At the LDA level, RhAgPtNiAl4 (space group Pmmm, No. 47) shows a density of electronic states g(E) within roughly 0.2 eV on either side of the Fermi level of 0.368 states/eV per atom.
At the mBJ level, Ba4HfSn2RuO12 (space group R-3m, No. 166) shows a computed electronic band gap of 1.39 eV.
At the HISS level, WAs2 (space group C2/m, No. 12) shows an atomic volume of 15.9 A^3/atom.
At the AM05 level, ZrW2NbC4 (space group C2/m, No. 12) (+0.8% biaxial strain parallel to (001)) shows a density of electronic states g(E) within roughly 0.2 eV on either side of the Fermi level of 0.277 states/eV per atom.
According to r²SCAN, Ti2RuNiBi2 (space group I-42d, No. 122) has a hole eff. mass (directional harmonic avg.) of 0.654 mₑ.
At the r²SCAN level, Ca2MgRu2 (space group Immm, No. 71) shows a computed electronic band gap of 0.00 eV.
At the r2SCAN+rVV10 level, ScNbCo4 (space group F-43m, No. 216) shows a density of electronic states g(E) within roughly 0.2 eV on either side of the Fermi level of 1.240 states/eV per atom.
At the r2SCAN+D3(BJ) level, WMo3S6Se2 (space group Imm2, No. 44) shows an a of 3.204 angstrom, a lattice parameter b of 25.08 angstrom, a lattice constant c of 5.543 angstrom, a density of 6.131 g/cm^3, an average nearest-neighbor distance ⟨d_NN⟩ of 2.420 angstrom and a minimum distance from S to its nearest neighbors of 2.387 angstrom.
At the mTASK level, Pb5Sn2S7 (space group C2/m, No. 12) (under 2 GPa pressure) shows a threshold energy for strong absorption (10 per micrometer) of 2.026 eV, a reflectance R at λ = 589 nm of 39.75 %, a real part of the complex refractive index at 589 nm of 4.319, a k at 589 nm of 0.620, a real part of the complex refractive index at 193 nm of 0.982 and a k at 193 nm of 2.145.
At the r²SCAN level, Sc2Zr3Co2 (space group C2/m, No. 12) shows an atomic volume of 19.6 A^3/atom.
According to MACE-MPA-0 (machine-learned potential), MnAl6Si2 (space group P-62m, No. 189) has an elastic tensor component C44 of 36.82 GPa, a Poisson's ratio (Voigt–Reuss–Hill average) of 0.359, a longitudinal acoustic velocity (polycrystalline average) of 6.017 km s⁻¹, a polycrystalline transverse sound velocity of 2.820 km s⁻¹ and a Debye temperature from elastic wave velocities of 383.4 K.
At the SCAN+rVV10 level, Mo2V2C3 (space group R3m, No. 160) (remark: doubtful: it includes the strain energy of another functional's geometry) shows an E_form of -0.31 eV/atom.
According to r²SCAN, InAl5NAs5 (space group Pmm2, No. 25) has a hole eff. mass (directional harmonic avg.) of 0.320 mₑ, an arithmetic mean of the Voigt and Reuss shear moduli of 46.17 GPa, a modulus of elasticity (Hill average) of 117.0 GPa, a Poisson's ratio (Voigt–Reuss–Hill average) of 0.267 and a H_V (empirical estimate) of 6.972 GPa.
According to PBEsol, Rh7Li (space group Fm-3m, No. 225) (remark: without LO-TO splitting) has a maximum zone-center phonon frequency (no LO-TO splitting) of 421 cm-1.
According to MS0, CsInTe (space group Cmcm, No. 63) has an atomic volume of 43.4 A^3/atom.
According to WC, Li4TiS4 (space group I-42m, No. 121) has a hole eff. mass (directional harmonic avg.) of 1.580 mₑ, an arithmetic mean of the Voigt and Reuss shear moduli of 12.14 GPa, a modulus of elasticity (Hill average) of 31.42 GPa, an elastic tensor component C11 of 60.13 GPa and an elastic tensor component C12 of 14.61 GPa.